[GGA-PBE] PdCuSn8 (C222), -2.4% uniaxial strain along [100]: longest distance from Cu to its first shell of neighbours = 2.806 Å, mean transverse strain = 1.016 %
[PBEsol+D3(BJ)] CuAlSSe (R3m): bulk modulus = 78 GPa
[GGA-PBE] GeBiSb3Se7 (P3m1) (remark: doubtful: it includes the strain energy of another functional's geometry): formation energy = -0.27 eV/atom
[PET-OMat-S (machine-learned potential)] Ge2SSe, nanosheet, +2.4% biaxial strain in its plane: energy relative to the unstrained cell = 6.378 meV/atom, mean in-plane stress, positive in tension = 0.926 N/m
[GGA-PBEsol] SmB3O6 (C2/c): magnetic moment = 0.50 μB/atom
[PET-MAD-S 1.6 (machine-learned potential)] Sc7InN8 (C2/m), -0.5% biaxial strain in the (010) plane: energy relative to the unstrained cell = 0.785 meV/atom, mean in-plane stress, positive in tension = -2.236 GPa
[HSE] HfSi2N4 (R3m), on the lattice of GeSi2N4: calculated smallest direct gap = 3.628 eV
[revPBE+SOC] Li2GaPTe (P4/mmm): density of states within about 0.2 eV of the Fermi level = 0.239 states/eV per atom
[GGA-PBEsol] HfZr3Si4 (Pm) (remark: doubtful: it includes the strain energy of another functional's geometry): formation energy = -0.99 eV/atom
[PW91] Co2InSn (P21), at 4 GPa: magnetic moment = 0.28 μB/atom
[PET-MAD-S 1.6 (machine-learned potential)] gray Se (remark: doubtful: it includes the strain energy of another functional's geometry): energy relative to the P3221 structure = -0.41 meV/atom
[MACE-MPA-0 (machine-learned potential)] NaCl-type LaAs, +0.5% uniaxial strain along [110]: lowest optical phonon at the zone centre (negative if imaginary) = 118.1 cm⁻¹